Calculated properties

Compound & Symmetry & Case & Theory & Remark & Result \\
\hline
Ru(0001), with a quarter layer of O in hcp hollows (2×2) & - & surface Ru atom (bonded to H and 9 Ru; 1.2 Å below the adsorbate-free surface's top heavy atom) beside reacted SiH2(NMe2)2 (split into C4H12N2Si (on O and Ru) and 2 × H (on Ru)), coverage 0.99 per nm² & r2SCAN on r2SCAN+rVV10 geometries & other products may be lower & Bader effective charge of ruthenium in the ground state 0.04 e; Bader charge of Ru with the core hole (hole charge included) -0.26 e \\
N at the Σ5 (001) twist boundary in body-centred cubic Mo & - & areal solute density 1/0.99 nm⁻² & r²SCAN & only its sign was checked against measurements & ΔW_sep per solute atom (Rice-Wang), solute at the most stable site of either fracture surface, negative for embrittlement -0.29 eV; ΔW_sep per unit area with the solute on its preferred fracture surface, at the most stable site -0.05 J/m^2 \\
nitrogen incorporated in place of oxygen in an amorphous oxide of In, Ga and Zn in the atomic ratio 2:1:1 & - & for EF at the conduction band minimum and ½N2 and ½O2 reservoirs, at the oxygen site formerly bound to gallium at 1.86 and 1.90 Å and indium at 2.05 Å & HSE06 & a learned potential made the glass; not checked against measurements, and a related check on crystals missed; a single hole may be bound too weakly; one site in one model & E_form, charge state 0 4.37 eV \\
decomposition of surface-bound HCOO to surface-bound HCO and oxygen adatom on Co(0001) & - & - & harmonic transition-state theory on rev-vdW-DF2 & this method missed its lab check on barriers & log10 k_fwd (s⁻¹) at 200 °C 3.9; log10 k_fwd (s⁻¹) at 300 °C 5.4; log10 k_fwd (s⁻¹) at 400 °C 6.4; base-10 logarithm of the per-site reverse rate constant in s⁻¹ at 300 °C and unit coverages 6.6 \\
bare Ir(111) & - & surface Ir atom (bonded to 9 Ir, and to C of the adsorbate; 0.1 Å above the adsorbate-free surface's top heavy atom) beside the adsorbed product of the step RuCp2 → Ru(C5H5)* + C5H5*, coverage 0.98 per nm² & r2SCAN ΔSCF on r2SCAN+rVV10 geometries & its lab check passed, but had no case like this; the product may have lower forms & Fermi-referenced Ir 4f7/2 XPS binding energy calibrated to a single measured peak 60.53 eV; Ir 4f7/2 binding energy shift relative to the substrate peak -0.28 eV; initial-state Ir 4f7/2 chemical shift referenced to the substrate signal -0.41 eV; relaxation contribution to the Ir 4f7/2 chemical shift with respect to the substrate peak 0.13 eV \\
Si2N2O on Si(001) & - & Si dangling bond (backed by three Si, a centre of the Pb family) near the interface, 0.8 Å into the Si from interface 1, total charge 0, reaction: Si-H + H′2 → Si-H′ + HH′ & HISS + transition-state theory with a kT/h prefactor & one path at one site in one model; the same calculation in HSE06 missed its lab check & log10(k_forward [s⁻¹]), ZPE included, at 125 °C -19.5; log10(k_forward [s⁻¹]), ZPE included, at 400 °C -6.0; log10 of the ZPE-corrected reverse rate constant in s⁻¹ at 125 °C -21.1; log10 of the ZPE-corrected reverse rate constant in s⁻¹ at 400 °C -7.0 \\
gaseous PCl2(SMe) & - & name: dichloro(methanethiolato)phosphine & binary-encounter-Bethe (BEB) theory on Hartree-Fock orbitals with an ωB97M-V threshold & not checked against measurements & total ionization cross section at an incident electron energy of 70 eV 15.7 Å²; total ionization cross section at an incident electron energy of 100 eV 15.0 Å²; total ionization cross section at an incident electron energy of 200 eV 11.5 Å²; total ionization cross section at an incident electron energy of 500 eV 6.51 Å²; total ionization cross section at an incident electron energy of 1000 eV 3.89 Å² \\
B4C & Cm & interstitial Mo & G₀W₀@r2SCAN + r2SCAN relaxation energies & a lower state may be missing; less sure for a partly filled d or f shell; the host's gap may be too narrow; not converged with the cell's size; not checked against measurements & (0/1−) defect level above the top of the valence band 2.76 eV; (1−/2−) defect level above the top of the valence band 3.21 eV \\
cubic AsGa & - & ruthenium dopant on a gallium site, total spin moment of 1 μB in the 0 charge state and 2 μB in the -1 charge state & r²SCAN & the spin is unsure; such barriers missed their lab check, and real ones can be far lower & height of the crossing point above the initial-state minimum in the configuration coordinate diagram, electron capture at q = 0 0.03 eV; Marcus barrier for electron capture in charge state 0 0.03 eV; Marcus-theory energy barrier to hole capture, initial charge -1 1.18 eV \\
outward diffusion of N at the Cu(111) surface & - & 2.0 N atoms/nm², from its most stable site 2.15 to 4.3 Å deep to that up to 2.15 Å deep & rev-vdW-DF2 + harmonic transition-state theory & - & log₁₀(k/s⁻¹) at 200 °C -2.1; log₁₀(k/s⁻¹) at 300 °C 0.5; log₁₀(k/s⁻¹) at 400 °C 2.4 \\
wurtzite AlN & P63mc & oxygen dopant on a nitrogen site next to a nitrogen vacancy, charge -1, spin 1/2, about Cs symmetry, nucleus: Al with 3 N at 1.92 to 1.93 Å and 1 Al at 2.61 Å, 2.61 Å from the atom with the most spin & DD-PBE0 on HSE06 geometries & the isotropic part lacks core polarization & isotropic ²⁷Al HFCC -40.3 MHz; b(²⁷Al) = (A∥ − A_iso)/2 2.10 MHz \\
bare Mo(110) surface versus an amorphous Si3N4 surface with 4.3 NH2 per nm² and 4.3 NH per nm² & - & initial uptake of MoO2Cl2 after the inhibitor CF3COOH (100 Pa; a layer with a one-molecule gap in each cell wherever it stays), at 10 Pa precursor & transition-state theory on rev-vdW-DF2//r2SCAN+rVV10 (no better than guessing on published processes) & this method missed its lab check on sticking probabilities; first steps on ideal surfaces, not a film's selectivity; one patch of a glass that a learned potential made; the limits are for a further step that takes 1 s or no time; the slab has a lower form; this approach missed its lab check on selectivity; uptake on Mo(110) is rough; uptake on Si3N4 may be too high & log10 uptake-rate ratio, Mo(110) over Si3N4, at 250 °C (lower bound) 1.6; log10 uptake-rate ratio, Mo(110) over Si3N4, at 400 °C (lower bound) -1.7; maximum log10 ratio of uptake rates, Mo(110) over Si3N4, at 250 °C (upper bound) 7.9; maximum log10 ratio of uptake rates, Mo(110) over Si3N4, at 400 °C (upper bound) 7.2 \\
the gas-phase dissociative ionization e⁻ + FeI(CO)2 → Fe(CO)2⁺ + I + 2 e⁻ & - & - & B2GP-PLYP-D3(BJ)//ωB97X-D3(BJ) & not checked against measurements & thermodynamic threshold energy at 0 K 9.27 eV \\
intermetallic TiAl3 & I4/mmm & H_i diffusion, at the energy maximum along the (001) in-plane migration path, 2 Al and 1 Ti around H & r²SCAN & - & minimum H-Al distance 1.74 Å; minimum H-Ti distance 1.79 Å; distance between the H atom and the closest Al site of the perfect lattice 1.52 Å; hydrogen hopping distance 1.42 Å \\
nickel silicide (NiSi) & Pnma & copper interstitial defect & r²SCAN & not checked against measurements; it pushes an atom of Ni off its site & heat of solution of Cu from bulk copper 1.74 eV \\
Ir/W(110) (single adatom, 1.5% biaxial tensile strain) & - & - & r2SCAN+rVV10 & - & closest W separation at the diffusion saddle point (lowest-barrier hop) 2.38 Å; vertical distance above the clean surface's outermost atom at the saddle of the minimum-barrier hop 1.86 Å; net Bader charge at the saddle point of the lowest-energy hopping path -0.85 e; size of the adatom's Hirshfeld spin moment at the activated state of the easiest hop 0.00 μ_B \\
bare α-Al2O3(0001) & - & Si atom (bonded to 2 H and 2 Cl) of intact adsorbed SiH2Cl2, coverage 0.73 per nm² & PBEsol ΔSCF on r2SCAN+rVV10 geometries & its lab check passed, but had no case like this; at best metastable, as a reacted form is lower & Si 2p3/2 BE (vs. E_vac of the adsorbate-free surface, one-point calibration to experiment) 108.40 eV \\
amorphous InGaZnO4 generated with a cooling rate of 3 K/ps & - & O atom (bonded to 2 In, 1 Ga and 1 Zn; 3.27 Å from the defect) at an O vacancy holding one H (charge -1; as H on metal; the missing O was bonded to 1 Ga and 3 Zn; nearest metals Zn at 2.0 Å, Ga at 2.0 Å, In at 2.1 Å, Zn at 2.8 Å and Ga at 2.9 Å) & HSE06 on r2SCAN geometries & such values missed their lab check; a learned potential made the glass; metals trap two of the electrons, and in HSE06 such forms are almost never as stable as charge +1 & ¹⁷O quadrupolar coupling constant C_Q 3.94 MHz \\
monoclinic HfO2 & P21/c & fluorine dopant on an oxygen site next to a hydrogen interstitial defect, O site, CN = 3 (Hf), d_avg = 2.08 Å, M = 1 μB (q = +1), 0 μB (q = 0), metastable at q = 0 & HISS & one charge is never the lowest (negative U); a lower electronic state was found; such values missed their lab check & E_rel (q = +1, from the q = 0 geometry) 0.90 eV; HR factor, q = +1, starting at the q = 0 geometry 25; effective vibrational energy ħΩ of the charge +1 state along the +1/0 configuration coordinate 29 meV; E_rel (q = 0, from the q = +1 geometry) 0.65 eV; HR factor, q = 0, starting at the q = +1 geometry 17; effective vibrational energy ħΩ of the charge 0 state along the +1/0 configuration coordinate 28 meV \\
an isolated pair of neutral He and Hf atoms & - & lowest electronic state found, relative to the separate atoms & scalar-relativistic LDA & not checked against measurements & interaction potential at an internuclear distance of 0.1 Å 8957.9 eV; interaction potential at an internuclear distance of 0.125 Å 6135.7 eV; interaction potential at an internuclear distance of 0.15 Å 4400.3 eV; interaction potential at an internuclear distance of 0.2 Å 2448.2 eV; interaction potential at an internuclear distance of 0.25 Å 1479.7 eV; interaction potential at an internuclear distance of 0.3 Å 959.9 eV \\
one Zn atom on free-standing pristine monolayer 1T-TiS2 & - & - & r2SCAN+rVV10 & this method missed its lab check & E_ads at the most favorable site, referenced to the isolated atom, positive for binding 1.14 eV; transition-state energy for penetration relative to the free atom 1.13 eV; energy at the most stable site relative to bulk Zn 0.55 eV; saddle-point energy for Zn permeation through the sheet, relative to bulk Zn 2.81 eV \\
H interstitial in amorphous In-Ga-Zn-O (In:Ga:Zn = 4:1:1) & - & charge state -1, H bonded to In (1.77 Å), closest O 2.56 Å away from H & r²SCAN & a learned potential made the glass; this method's wavenumbers just missed their lab check & ω_max of H (harmonic) 1545 cm^-1; net Bader charge of H -0.39 e \\
GeH4 adsorbed on fluorinated monoclinic ZrO2(-111), with 18.0 F per nm² & - & coverage 0.75 per nm², intact & r2SCAN+rVV10 & the surface is metastable, as it has a lower form & Bader net charge on the adsorbed molecule or its fragments 0.08 e; VL shift upon adsorption -0.36 eV \\
polar orthorhombic (Pca21) HfO2 with W on 12.5% of the cation sites and compensating vacancies on 6.25% of the cation sites & - & stress-free, one quasi-random Hf26W4O64 cell & HSE06 & not checked against measurements & calculated energy gap (counting any defect levels) 4.4 eV \\
RuAl bicrystal (CsCl structure type) with Ru atoms replaced by Al at its Σ9 (221)[1-10] symmetric tilt boundary & - & solute coverage of 1.25 nm⁻² & PBEsol & not checked against measurements & lowest segregation energy relative to the same kind of site in bulk RuAl (negative if bound) -0.91 eV \\
reaction RhCl(CO)2(g) + e⁻ → Rh(CO)2(g) + Cl⁻(g) & - & - & B2GP-PLYP-D3(BJ)//ωB97X-D3(BJ) & not checked against measurements & thermodynamic threshold energy at 0 K 0.14 eV \\
gas-phase reaction Ti(MeCp)Cl3 → Ti(MeCp)Cl2 + Cl & - & - & r2SCAN-D4//PBE0-D3(BJ) & - & ΔH_diss(298 K) of the bond 378.7 kJ/mol \\
3C-CSi & - & cadmium dopant on a carbon site, +1 charge state with 3 unpaired e⁻ & HSE06 & its small supercell probably lowers the symmetry; from a small supercell, whose images affect the defect strongly & on-site IFC of Cd (isotropic) 16.6 eV/Å² \\
initially bare Si(100), with buckled dimers (p(2×2)), then modified (added Cl: 6.8 per nm²) & - & recoil ejection of Cl from the surface, kick along the outward normal to the Cl atom, which has 1 Cl-Si bond to the surface and is outermost, 1.18 nm² cell at 0 K, one trajectory after a recoil of 5.109 eV & r2SCAN molecular dynamics & - & maximum attractive force on the departing Cl atom 2.74 eV/Å; Cl height change z − z0 at the peak restoring force 0.60 Å; trajectory angle to the surface normal upon detachment of the chlorine 21 deg; lateral kinetic energy of the Cl atom as it clears the surface 0.07 eV; instantaneous kinetic energy of the substrate atoms as the Cl breaks clear 0.35 eV; displacement of the most displaced slab atom as the chlorine atom clears the surface 0.27 Å \\
α-cristobalite SiO2(101) with OSiMe3 and OH coverages of 2.4 and 2.4 nm⁻² & - & O atom (in C2H4O2; bonded to H and C) of reacted acetic acid (turned into C3H7O2 (with CH3 from the slab, on Si)), at a coverage of 0.61/nm² & r2SCAN ΔSCF on r2SCAN+rVV10 geometries & its lab check passed, but had no case like this; one of several forms of this termination; other products may be lower & O 1s BE (vs. E_vac of the adsorbate-free surface, one-point calibration to experiment) 537.55 eV; O 1s binding energy shift relative to the substrate peak 0.29 eV; initial-state O 1s chemical shift referenced to the substrate signal 0.04 eV; relaxation contribution to the O 1s chemical shift with respect to the substrate peak 0.25 eV \\
C & Fd-3m & Mg on C's site, charge -1, spin 1/2, about C3v symmetry, nucleus: C with 3 C at 1.48 to 1.49 Å and 1 Mg at 1.88 Å, with the most spin & HSE06 & - & smallest-magnitude principal component of the carbon-13 HFC tensor 15.2 MHz; intermediate-magnitude principal value of the ¹³C hyperfine tensor 15.2 MHz; A(¹³C) principal value (largest in magnitude) 208 MHz; core-polarization contribution to the ¹³C isotropic hyperfine coupling constant -76.5 MHz \\
freestanding Hf0.5Zr0.5O2 membrane with (111) faces and 5 cation layers, derived from the polar oIII polymorph (Pca2_1) & - & polar axis c, Hf and Zr in alternate planes, at -3% biaxial strain, with 1 × (OH⁻ added on the positive face and H⁺ added on the negative face) per 43 Å² cell & one-shot HSE06 on r2SCAN+rVV10 orbitals and geometries & not checked against measurements; sensitive to the arrangement of H; the k-mesh can miss a band edge & ionisation potential at the positive polar surface 7.35 eV; ionisation potential at the negatively polarised face 7.28 eV; E_vac − E_CBM at the positive polar face 1.68 eV; EA (negative polar face) 1.62 eV; calculated energy gap (counting any surface states) 5.7 eV \\